Calculated properties

* gas-phase reaction MoOI4 → MoI4 + O: r²SCAN+rVV10//PBE0-D3(BJ) (remark: not checked against measurements) ΔH_rxn at 298 K 477.9 kJ/mol
* reaction Mo(C6H6)(CO)3(g) → Mo(s) + C6H6(g) + 3 CO(g): r²SCAN+rVV10//rev-vdW-DF2 (remark: this method missed its lab check, putting depositions too far uphill) ZPE-uncorrected reaction energy (electronic energies only) 2.46 eV, Gibbs reaction energy at 200 °C, all gases at 1 bar each 0.21 eV, Gibbs reaction energy at 300 °C, all gases at 1 bar each -0.23 eV, Gibbs reaction energy at 400 °C, all gases at 1 bar each -0.65 eV
* amorphous phase of In-Ga-Zn-O with 4:2:3 cation stoichiometry, O atom (bonded to 3 In and 1 Zn; 2.99 Å from the defect) at interstitial H (charge -1; as a hydroxyl; nearest metals Zn at 2.5 Å, In at 2.5 Å, In at 2.5 Å, In at 2.7 Å and Zn at 2.9 Å): DFT-r2SCAN (remark: not checked against measurements; a learned potential made the glass; it may ionize in a larger cell; metals trap two of the electrons, and in HSE06 such forms are almost never as stable as charge +1; without the cell's charged background, about 0.2 eV higher per unit of positive charge; with the core hole its sign may differ) initial-state contribution to the O 1s binding energy shift from the average over O atoms in the defect-free film 0.20 eV, change in the atom's initial-state O 1s binding energy on introducing the defect 0.00 eV
* monoclinic HfO2(-111) hydroxylated to 2.3 bridged and 2.3 terminal OH groups/nm², surface O atom (bonded to H and Hf, and to Zn of the adsorbate; accepting an H bond from O; level with the adsorbate-free surface's top heavy atom) beside intact adsorbed ZnEt2, coverage 0.76 per nm²: r²SCAN on r²SCAN+rVV10 geometries Bader charge on O in the ground state -1.30 e, Bader charge on O in the core-hole state, including the charge of the hole -0.79 e
* MoO2F2 + SiH4 → Mo(SiH3O)(OH)F2 (addition, gas phase): transition-state theory with Eckart tunneling on CCSD(T)//ωB97X-D3(BJ) (remark: not checked against measurements; needs a change of spin, so may be far slower; may be far slower at low pressure; a path in another spin may be far faster; its basis overbinds saddles with such heavy atoms, so the barrier is probably too low) log10 of the high-pressure-limit rate constant (cm³ molecule⁻¹ s⁻¹) for the singlet pathway at 100 °C -35.9, log10 of the high-pressure-limit rate constant (cm³ molecule⁻¹ s⁻¹) for the singlet pathway at 200 °C -31.3, log10 of the high-pressure-limit rate constant (cm³ molecule⁻¹ s⁻¹) for the singlet pathway at 300 °C -28.1, log10 of the high-pressure-limit rate constant (cm³ molecule⁻¹ s⁻¹) for the singlet pathway at 400 °C -25.9
* Ni3Si (trinickel silicide) [Pm-3m, no. 221]: RPBE + defect scattering theory (remark: not checked against measurements; may not be converged with the cell's size) Δρ0 per at.% excess Si, Si_Ni antisite-compensated, dilute limit 53.7 μΩ·cm
* gaseous Ru(C2Me2)(CO)3, name: (2-butyne)tricarbonylruthenium: ωB97M-V//ωB97X-D3(BJ) ΔE for cation relaxation from the neutral equilibrium structure -1.52 eV, ΔE_relax (anion, neutral geometry → anion geometry) -0.44 eV
* ZrO2 (polar orthorhombic, No. 29) doped with Y and Mo on 12.5% and 6.25% of the cation sites respectively, stress-free, one quasi-random Zr26Y4Mo2O64 cell, single domain, axis 1 the long one and 3 along the polarization as counted from fluorite: DFT-r2SCAN (remark: not checked against measurements; uncertain, as one strain is very soft) piezoelectric charge coefficient (d33) -3.1 pm/V, piezoelectric charge coefficient (d31) -8.3 pm/V, piezoelectric charge coefficient (d32) -3.0 pm/V, piezoelectric charge coefficient (d15) -6.2 pm/V, piezoelectric charge coefficient (d24) 8.5 pm/V
* Mo substituting for Si at the coincidence interface of tetragonal MoSi2(110) with Ta-terminated WC-type TaN(0001), substituting on the most compressed Si site, one antisite atom per 0.71 nm², matched at 4:9 surface cells, rotated by 0.1°, TaN strained by 2.8% and 2.5%: DFT-r2SCAN (remark: not checked against measurements; an idealized interface, with no sites tried inside the TaN) segregation energy from substitutional solution in the MoSi2 bulk (negative when the solute is bound) -0.17 eV
* zircon-type ZrSiO4, F_O defect, in its lowest form at each charge: DD-r²SCAN (remark: not checked against measurements) relaxation volume in charge state +1 with the Fermi level at the valence band maximum 1.0 Å³, relaxation volume in charge state +1 with the Fermi level at the conduction band minimum 5.3 Å³, slope of defect formation energy vs. (001) biaxial tensile strain, charge state +1, Fermi level at VBM -21 meV/%, rate of change of the formation energy with uniaxial-stress tensile strain along [100], q = +1, Fermi energy at the valence band edge, lowest value over orientations -39 meV/%, formation energy change per unit tensile strain under [100] uniaxial stress, highest value over orientations, q = +1, EF at the valence band maximum 19 meV/%
* cadmium–hafnium neutral-atom pair in isolation, lowest electronic state found, head-on collision, by centre-of-mass energy: scalar-relativistic MP2 (remark: not checked against measurements) classical turning point at 300 eV 0.962 Å
* OH-covered SiO2 (0001) surface (α-quartz model) with 9.7 silanediol-type hydroxyls per nm², counted as OH, etch step (*O)2Si(OH)2 + HF(g) + NH3(g) → (*O)SiF(OH)2 + *OH + NH3(g) (HF breaking the Si-O back bond, with NH3 as the proton's relay), 1.44 nm² cell: transition-state theory on HSE06-D3(BJ)//r²SCAN+rVV10 (remark: r2SCAN+rVV10 missed its lab check on barriers; a lower path may exist; the products lie above the transition state) base-10 logarithm of the forward rate constant in s⁻¹ at 25 °C, with the adsorbed state as the initial state -15.8, base-10 logarithm of the forward rate constant in s⁻¹ at 250 °C, with the adsorbed state as the initial state -4.1, base-10 logarithm of the forward rate constant in s⁻¹ at 600 °C, with the adsorbed state as the initial state 2.1
* α-GeTe [R3m], interstitial Ni, in the growth that favours it most, with chemical potentials relative to the elements of -0.57 eV for Ni: r²SCAN+rVV10 with HSE06 band edges (remark: a lower state may be missing; not checked against measurements) formation energy in the +2 charge state with the Fermi level at the valence band maximum 1.60 eV, formation energy in the +1 charge state with the Fermi level at the valence band maximum 1.31 eV, formation energy in the 0 charge state with the Fermi level at the valence band maximum 1.25 eV, ΔHf (EF = E_VBM + Eg/2) 1.25 eV
* fluorinated silicate glass (SiOF) containing 7 at.% F (Si36F8O68 cell), one Ar atom, at one cell's lowest site, centred 3.44 Å from the nearest atom of the undisturbed glass, closest contact Ar to O 3.45 Å: r²SCAN on r²SCAN+rVV10 geometries (remark: not checked against measurements; the glass is a bond-switching model) solution energy E_sol (gas-phase reference, negative = bound) -0.08 eV
* SiGe (F-43m) with Pb on 6.25% of the Ge sites (1.5×10²¹ cm⁻³), ordered alloy, periodic array of neutral dopants, at the undoped r2SCAN lattice, no spin-orbit coupling: HSE06 on r²SCAN geometries (remark: not checked against measurements) height of the L valley above the bottom of the conduction band in the pure host 0.426 eV, dopant-induced change in the L-valley offset from the conduction band edge 0.029 eV
* zinc-blende GaAs [F-43m], P on Ga's site, neutral, 1e20 defects/cm³, 300 K, relaxation-time approximation: r²SCAN + T-matrix and Boltzmann transport (remark: this method missed its lab check) vibrational frequency below which modes carry 50% of the phonon heat flux 2.5 THz, phonon mean free path at 50% cumulative thermal conductivity 56 nm
* reactant complex of the gas-phase ligand exchange Rh(C2H4)2(acac) + BH3 → RhH(C2H4)2 + BH2OC(CH3)(CHC(CH3)(O)), singlet; acac: acetylacetonate: PBE0-D3(BJ)//ωB97X-D3(BJ) (remark: not checked against measurements) relative enthalpy ΔH at 298 K (isolated reactants taken as zero) -78.1 kJ/mol
* SrTiO3 (perovskite), (001) film clamped to the lattice of SrVO3, space group I4cm, pseudocubic axes a ≤ b, single domain at 0 K and fixed strain: DFT (LDA) (remark: the same calculation in r2SCAN+rVV10 missed its lab check; the cell is polar, so this may be a frozen ferroelectric's response; omits the quantum motion that keeps real SrTiO3 non-polar) mean static relative permittivity 95.3, total (electronic + ionic) out-of-plane dielectric constant 92.1, static dielectric constant along a 96.9, static permittivity εb 96.9, zero-frequency relative permittivity for E ∥ c 92.1
* cyclo[C(CHC)CHCHCHCH] adsorbed on Rh(111): rev-vdW-DF2 minimum adsorbate–surface C–Rh distance 1.96 Å, longest intra-adsorbate C-C bond length 1.48 Å
* the reaction Al(CH3)3Br* → Al(CH3)2Br* + CH3* on Al-terminated Al3Ta(110): r²SCAN+rVV10//rev-vdW-DF2 (remark: the same calculation in rev-vdW-DF2 missed its lab check) Ea from the adsorbed reactant 0.44 eV
* the gas-phase reaction WF6(NH2Me) → WF6 + MeNH2: r²SCAN-D4//PBE0-D3(BJ) (remark: this method missed its lab check) BDE at 298 K 64.8 kJ/mol
* interstitial H in non-crystalline In-Zn oxide of metal ratio In:Zn = 1:3, mean over O sites bonded to 2 In + 2 Zn: DFT-r2SCAN (remark: a learned potential made the glass; not checked against measurements) energy relative to the average O site, charge +1 0.12 eV
* reaction Co(iPr-amd)* → Co(CH3CH(CH2)NC(CH3)NCH(CH3)CH3)* + H* on Al/Co-terminated CoAl(110), iPr-amd: N,N'-diisopropylacetamidinate: r²SCAN+rVV10//rev-vdW-DF2 (remark: this method puts whole depositions too far uphill; the energy of spin polarization is rev-vdW-DF2's; the program warned about an electronic state; the slab's lower magnetic state isn't used) reaction energy relative to isolated adsorbed species, without coadsorbate interactions -0.32 eV
* cubic boron arsenide [F-43m, no. 216], Cr_i defect, neutral: PBEsol (partly with r²SCAN force constants) + T-matrix and Boltzmann transport (remark: the same calculation in r2SCAN missed its lab check; from a small supercell, whose images affect the defect strongly) defect concentration for a 10% reduction in lattice thermal conductivity at 300 K 3.1e+17 cm⁻³, defect concentration for a 50% reduction in lattice thermal conductivity at 300 K 3.4e+18 cm⁻³